DFT results

[DFT-r2SCAN] amorphous InGaZnO4, O atom (bonded to 2 In and 1 Zn at 1.94 to 2.13 Å), defect-free, quenched sample 2 (remark: such values missed their lab check; a learned potential made the glass): oxygen-17 quadrupolar coupling C_Q = 5.38 MHz, ηQ = 0.74
[HSE06 on r2SCAN geometries] amorphous In-Ga-Zn oxide (In:Ga:Zn = 4:2:3), O atom (bonded to 2 In, 1 Ga and 1 Zn; 2.95 Å from the defect) at an O vacancy (charge 0; the missing O was bonded to 2 In and 2 Zn; nearest metals In at 2.1 Å, Zn at 2.1 Å, Zn at 2.6 Å, In at 3.2 Å and In at 3.5 Å) (remark: such values missed their lab check; a learned potential made the glass; it may ionize in a larger cell; includes a lasting rearrangement of the glass): oxygen-17 quadrupolar coupling C_Q = -2.80 MHz